Simulation summary

* H4GeNCl3 (R3), at 2 GPa: r²SCAN+D3(BJ) volume 15.5 Å³ per atom
* Ti₂TaZrN₄ (I4/mmm): GGA-PBEsol volume 10.3 Å³ per atom
* HfVInN (P-3m1): r²SCAN+D3(BJ)-ATM volume 14.9 Å³ per atom
* HfNb3CN3 (Pm-3m): BEEF-vdW volume 11.2 Å³ per atom
* Ca₂SnS₄ (Pbam): SevenNet-0 (machine-learned potential) volume 23.3 Å³ per atom
* B2NP (P-4m2), +1.2% biaxial strain in the (110) plane: vdW-DF2 volume 9.2 Å³ per atom
* TiV₂WN₄ (P3m1): HSE volume 9.1 Å³ per atom
* CuY₃N (Pm-3m): r²SCAN volume 21.2 Å³ per atom
* Y2N (R-3m): PET-OMat-S (machine-learned potential) volume 20.9 Å³ per atom
* Ga₄Al₂P₃As₃ (P-4m2): GGA-PBEsol volume 21.5 Å³ per atom
* Ru₂CuAl₆ (P-3m1): r²SCAN volume 16.3 Å³ per atom
* BaGa₂O₄ (P2₁): r²SCAN volume 15.8 Å³ per atom
* RbRhO₂ (R-3m): LDA volume 12.8 Å³ per atom
* CaScS₂ (P4/mmm): LAK volume 20.6 Å³ per atom
* Ca₄Ga₂Al (R-3m): GGA-PBEsol volume 26.9 Å³ per atom
* Sr₂SiF₈ (C2/m), +1% uniaxial strain along [001]: r²SCANh volume 14.1 Å³ per atom
* Na₂PtI₂Br₄ (P-1): PET-MAD-S 1.6+D3(BJ) (machine-learned potential) volume 29.7 Å³ per atom
* Pd₂CuAs (Fm-3m): SCAN volume 14.1 Å³ per atom
* LuSc₃Zn₂In₂ (I4mm): PET-OMAD-S (machine-learned potential) volume 20.4 Å³ per atom
* K₂SrSnS₄ (I-42m), -1.5% biaxial strain in the (001) plane: SevenNet-0+D3(BJ) (machine-learned potential) volume 25.4 Å³ per atom
* NbMo₂Cu (P4/mmm): HSE volume 15.1 Å³ per atom
* ordered W₀.₅Mo₀.₅Si₀.₂₅Ge₁.₇₅ (I4mm): PET-OMat-S (machine-learned potential) volume 15.2 Å³ per atom
* Pt3Li2 (P-3m1): HSE volume 14.0 Å³ per atom
* Cs₂Na₂OI₂ (I4/mmm): r²SCAN+D3(BJ) volume 34.0 Å³ per atom